formula  case  theory  nearest Al neighbour distance from the Co solute [angstrom]  nearest Sc neighbour distance from the Co solute [angstrom]  atoms-in-molecules (AIM) charge of the Co solute atom [e]  magnetic moment of the Co solute (Hirshfeld) [Bohr magnetons]  Voronoi volume of the Co solute [Å³]
Co on a grain-boundary Sc site in L12 Al<sub>3</sub>Sc (Σ11 symmetric tilt, plane (113), axis [1-10])  energetically preferred site, 1.11 nm² of boundary area per solute atom  r2SCAN  2.42  3.08  -2.05  1.11  15.4